{"compound": "Ba2Zn3Ga", "space_group": "Pmm2", "method": "BEEF-vdW", "ΔHf [eV/atom]": -0.30}
{"compound": "AlBiSe", "space_group": "P21/m", "method": "r2SCAN+D3(BJ)", "ΔHf [eV/atom]": -0.50}
{"compound": "In2SbBi", "space_group": "I-42d", "method": "MACE-MPA-0 (machine-learned potential)", "ΔHf [eV/atom]": -0.05}
{"compound": "ScCu4Al", "space_group": "F-43m", "method": "DFT-HSE06", "ΔHf [eV/atom]": -0.30}
{"compound": "BaRu2Sn2", "space_group": "I4/mmm", "method": "vdW-DF-cx", "remark": "doubtful: it includes the strain energy of another functional's geometry", "ΔHf [eV/atom]": -0.22}
{"compound": "TiFe4Pd", "space_group": "F-43m", "method": "MACE-MPA-0 (machine-learned potential)", "ΔHf [eV/atom]": -0.17}
{"compound": "Mg5HgO6", "space_group": "C2/m", "method": "DFT-PBEsol", "ΔHf [eV/atom]": -2.27}
{"compound": "ScPO4", "space_group": "P2/c", "method": "TPSS", "remark": "doubtful: it includes the strain energy of another functional's geometry", "ΔHf [eV/atom]": -2.59}
{"compound": "HfZrTiO6", "space_group": "P3m1", "method": "r2SCAN+D3(BJ)", "ΔHf [eV/atom]": -3.32}
{"compound": "TaGaSeCl4", "space_group": "C2", "method": "vdW-DF2", "ΔHf [eV/atom]": -1.33}
{"compound": "Ag2CuSbS4", "space_group": "I-42m", "method": "WC", "ΔHf [eV/atom]": -0.12}
{"compound": "V5MoSi2", "space_group": "P-4m2", "method": "r2SCAN+SOC", "ΔHf [eV/atom]": -0.51}
{"compound": "MgZn3Te4", "space_group": "P3m1", "method": "DFT-r2SCAN", "ΔHf [eV/atom]": -0.67}
{"compound": "Pt8NiAu", "space_group": "P4/m", "method": "DFT (LDA)", "remark": "doubtful: it includes the strain energy of another functional's geometry", "ΔHf [eV/atom]": 0.05}
{"compound": "In6P2AsSb3", "space_group": "P3m1", "method": "AM05", "ΔHf [eV/atom]": -0.11}
{"compound": "Pb3S2Te", "space_group": "P-3m1", "method": "WC", "remark": "doubtful: it includes the strain energy of another functional's geometry", "ΔHf [eV/atom]": -0.54}